wurtzite CdSe (space group P63mc) was studied in LAK, where its calculated band gap equals 1.44 eV. In experiments on it, the band gap is 1.7 eV (300 K).